Computed values

At the PBEsol level, K2IrF6 (space group P-3m1) shows an average DOS within approximately ±0.2 eV of the Fermi level of 0.807 states/eV per atom, a spin polarisation near the Fermi level of -97.83 % and a maximum local spin moment of 0.475 μB.
According to LAK, SnGe (space group P6_3/mmc) has a calculated band gap of 0.00 eV.
According to PBE, Ba3Ti2ZrO9 (space group Cmmm) has an electron effective mass m* of 0.66 m_0.
According to Stillinger-Weber (force field), beta-HgS has an arithmetic mean of the Voigt and Reuss shear moduli of 24.21 GPa, a Young's modulus (Voigt–Reuss–Hill average) of 64.98 GPa, an elastic stiffness constant C11 of 92.76 GPa, an elastic stiffness constant C12 of 56.49 GPa, an elastic stiffness constant C44 of 29.37 GPa and a Poisson's ratio (Voigt–Reuss–Hill average) of 0.342. When it is measured, the C11 is 81.3 GPa (cubic), the C12 is 62.2 GPa (cubic) and the C44 is 26.4 GPa (β, 300 K).
According to LDA, Ge5Si2C (space group P3m1) (-0.5% biaxial strain parallel to (0001)) has a cell length a of 3.736 Å, a c-axis length of 12.38 Å, a theoretical density of 4.784 g cm⁻³, a ⟨dNN⟩ of 2.211 Å, a shortest Ge nearest-neighbour distance of 2.232 Å and a maximum first-shell Ge–neighbour separation r_max of 2.441 Å.
At the CHGNet 0.3.0 (machine-learned potential) level, Mg2HgCo3O6 (space group P3m1) shows a V/N of 10.9 Å3/atom.
According to PBE, Sc5AlN6 (space group C2/m) (+0.5% strain applied along the [100] axis) has a cell length a of 16.39 Å, a lattice parameter b of 3.143 Å, a c-axis length of 5.457 Å, a theoretical density of 4.204 g cm⁻³, a ⟨dNN⟩ of 2.202 Å and a shortest N nearest-neighbour distance of 2.155 Å.
According to PBE+U, NaV3S2O14 (space group R32) has a ΔEf of -2.08 eV per atom.
At the LDA level, Co3CdN (space group Pm-3m) (ferromagnetic configuration) shows an average DOS within approximately ±0.4 eV of the Fermi level of 1.150 states/eV per atom, a spin polarisation near the Fermi level of -29.47 % and a maximum local spin moment of 0.772 μB.
According to WC, PbZnSSe (space group P3m1) has a mh* (harmonic average over directions) of 0.786 m_0.
At the PBE level, Si3C2Ge (space group P3m1) shows a V/N of 13.1 Å3/atom.
At the PET-MAD-S 1.6 (machine-learned potential) level, layered LiTiO2 (space group R-3m) (+1.6% uniaxial strain along [1-100], other dimensions held) shows an E(ε) − E(0) of 1.750 meV/atom and a stress along the uniaxial loading direction (positive for tension) of 3.836 GPa.